tetragonal Sc2HfAlN (space group P4/mmm, no. 123); r2SCAN meta-GGA; electronic density of states near the Fermi level (within about 0.2 eV) 0.489 states/eV per atom; unscreened plasma energy averaged over polarisation directions 4.008 eV; ωp (basal plane) 3.935 eV; c-axis Drude plasma frequency 4.149 eV; directionally averaged resistivity–mean free path product 14.23 10⁻¹⁶ Ω m²; bulk resistivity × MFP, basal plane 14.67 10⁻¹⁶ Ω m²
tetragonal TaAl (space group P4/nmm, no. 129), with the lattice vectors of WAl; r2SCAN meta-GGA; electronic density of states near the Fermi level (within about 0.2 eV) 0.690 states/eV per atom; average band velocity magnitude at EF 4.872 10⁵ m/s; unscreened plasma energy averaged over polarisation directions 5.673 eV; ωp (basal plane) 6.163 eV; c-axis Drude plasma frequency 4.538 eV; directionally averaged resistivity–mean free path product 8.110 10⁻¹⁶ Ω m²
tetragonal WSi (space group P4/nmm, no. 129); GW (G0W0@PBEsol); electronic density of states near the Fermi level (within about 0.2 eV) 0.238 states/eV per atom; average band velocity magnitude at EF 4.949 10⁵ m/s
trigonal PbGe2 (space group P-3m1, no. 164), with the lattice vectors of SnGe2; AM05; electronic density of states near the Fermi level (within about 0.2 eV) 0.134 states/eV per atom
trigonal VNbMo4 (space group P-3m1, no. 164); optB86b-vdW (remark: doubtful); electronic density of states near the Fermi level (within about 0.2 eV) 0.521 states/eV per atom
monoclinic InGaAl2N3As (space group Pm, no. 6); r2SCAN meta-GGA; electronic density of states near the Fermi level (within about 0.2 eV) 0.084 states/eV per atom
Pb3Ge5 (space group Amm2), +2.25% biaxial strain in the (010) plane, other dimensions held; WC; electronic density of states near the Fermi level (within about 0.2 eV) 0.241 states/eV per atom
rhombohedral Sn2AsSe (space group R-3m, no. 166), with the lattice vectors of Sn2AsTe; DFT-LDA; electronic density of states near the Fermi level (within about 0.2 eV) 0.604 states/eV per atom
Ti2CuB2 (space group Cmmm); DFT (PBEsol); electronic density of states near the Fermi level (within about 0.2 eV) 0.405 states/eV per atom; Voigt–Reuss–Hill shear modulus 150.9 GPa; polycrystalline Young's modulus (Hill) 361.6 GPa; νH 0.198; longitudinal wave velocity of the polycrystalline aggregate 8.400 km/s; polycrystalline transverse sound velocity 5.153 km/s
Heusler HfPd2In; OFR2; electronic density of states near the Fermi level (within about 0.2 eV) 0.574 states/eV per atom; average band velocity magnitude at EF 4.688 10⁵ m/s
tetragonal MgCuZnCdSe4 (space group I-4, no. 82), at 2 GPa; r2SCAN+D4; electronic density of states near the Fermi level (within about 0.2 eV) 0.643 states/eV per atom
ZrMoS4 (space group Cm); HSE06+D3(BJ); electronic density of states near the Fermi level (within about 0.2 eV) 0.168 states/eV per atom; Voigt–Reuss–Hill shear modulus 33.94 GPa; polycrystalline Young's modulus (Hill) 85.05 GPa; νH 0.253
hexagonal Mo2CuC (space group P63/mmc, no. 194); HSE06 hybrid DFT; electronic density of states near the Fermi level (within about 0.2 eV) 0.395 states/eV per atom
CaZnGe2 (space group R-3m); r2SCAN meta-GGA; electronic density of states near the Fermi level (within about 0.2 eV) 0.463 states/eV per atom; unscreened plasma energy averaged over polarisation directions 5.531 eV; ωp (basal plane) 6.364 eV; c-axis Drude plasma frequency 3.287 eV; directionally averaged resistivity–mean free path product 12.73 10⁻¹⁶ Ω m²; bulk resistivity × MFP, basal plane 9.854 10⁻¹⁶ Ω m²
orthorhombic LaAgZnAl2 (space group Imm2, no. 44); HSE06 hybrid DFT; electronic density of states near the Fermi level (within about 0.2 eV) 0.370 states/eV per atom
monoclinic Ba2LaZrO6 (space group C2/m, no. 12), uniaxially strained by -2.4% along [010]; HSE06 hybrid DFT; electronic density of states near the Fermi level (within about 0.2 eV) 0.796 states/eV per atom; elastic strain energy 3.883 meV atom⁻¹; applied uniaxial stress (σ > 0 for tension) -3.207 GPa
rhombohedral Na2CoO2 (space group R-3m, no. 166); r2SCAN meta-GGA (remark: doubtful: two programs disagree under PBEsol); electronic density of states near the Fermi level (within about 0.2 eV) 0.604 states/eV per atom; spin polarisation in the vicinity of the Fermi level -85.36 %
orthorhombic TaCr2N (space group Cmmm, no. 65); r2SCAN meta-GGA; electronic density of states near the Fermi level (within about 0.2 eV) 0.670 states/eV per atom; average band velocity magnitude at EF 3.306 10⁵ m/s
tetragonal YCuMnGe2 (space group I-4m2, no. 119), uniaxially strained by -0.75% along [110]; HISS; electronic density of states near the Fermi level (within about 0.2 eV) 0.303 states/eV per atom; spin polarisation in the vicinity of the Fermi level -49.27 %; largest on-site spin moment 4.210 μB; elastic strain energy 0.392 meV atom⁻¹; applied uniaxial stress (σ > 0 for tension) -0.987 GPa
L12 Pt3Ag (space group Pm-3m, no. 221), +1.6% strain along [001], no Poisson relaxation; HSE06 hybrid DFT (remark: doubtful); electronic density of states near the Fermi level (within about 0.2 eV) 0.652 states/eV per atom
cubic Sr3AlO (space group Pm-3m, no. 221), with the lattice vectors of Sr3InO; optB88-vdW; electronic density of states near the Fermi level (within about 0.2 eV) 1.011 states/eV per atom
tetragonal V7Mo (space group I4/mmm, no. 139); WC; electronic density of states near the Fermi level (within about 0.2 eV) 1.573 states/eV per atom
tetragonal Ag4IrCu (space group I422, no. 97), with the lattice vectors of Mg4IrCu; BEEF-vdW; electronic density of states near the Fermi level (within about 0.2 eV) 0.454 states/eV per atom; unscreened plasma energy averaged over polarisation directions 3.439 eV; ωp (basal plane) 3.347 eV; c-axis Drude plasma frequency 3.615 eV; directionally averaged resistivity–mean free path product 21.50 10⁻¹⁶ Ω m²; bulk resistivity × MFP, basal plane 22.92 10⁻¹⁶ Ω m²
hexagonal LaCuAs (space group P-6m2, no. 187); HISS+SOC; electronic density of states near the Fermi level (within about 0.2 eV) 0.586 states/eV per atom; average band velocity magnitude at EF 3.922 10⁵ m/s